Calculated properties

When ordered Ge2I0.5Cl0.5 (space group P3m1) is calculated with r²SCAN+D4, the density is 4.51 g/cm3.
When TaV2Al3B3 (space group Cmcm) is calculated with PBE, the density is 6.31 g/cm3, the signed distance to the hull of all other phases (positive above) is 82 meV/atom, the E_coh is 5.83 eV atom⁻¹ and the D(EF) is 0.48 per eV per atom.
When dithallium oxide (Tl2O) (space group R-3m) is calculated with r²SCAN+rVV10, the density is 10.36 g/cm3, the signed distance to the hull of all other phases (positive above) is -85 meV/atom and the E_coh is 3.20 eV atom⁻¹. Experiment gives Tl2O (R-3m) a density of 10.36 g/cm³ (rhombohedral) and a cohesive energy of 2.69 eV per atom (heats of formation).
We ran r²SCAN+U on manganic oxide (Mn2O3) (space group C2/c) and found that its density is 5.09 g/cm3. When Mn2O3 (bixbyite, Ia-3) is measured, the density is 5.02 g/cm³ (mineral, cubic form stabilised by trace Fe).
We ran r2SCAN on KNaBa2F6 (space group P21/m) and found that its density is 3.87 g/cm3 and its E_coh is 4.73 eV atom⁻¹.
When YMgS2F (space group P4/nmm) is calculated with r2SCAN, the density is 3.84 g/cm3, the signed distance to the hull of all other phases (positive above) is 41 meV/atom and the E_coh is 5.17 eV atom⁻¹.
When SmHgIn6 (space group P4/mmm) is calculated with r2SCAN, the density is 8.46 g/cm3 and the D(EF) is 0.391 per eV per atom.
We ran r2SCAN on RbBaBr3 (space group Pnma) and found that its density is 3.58 g/cm3, its signed distance to the hull of all other phases (positive above) is 48 meV/atom and its E_coh is 3.64 eV atom⁻¹.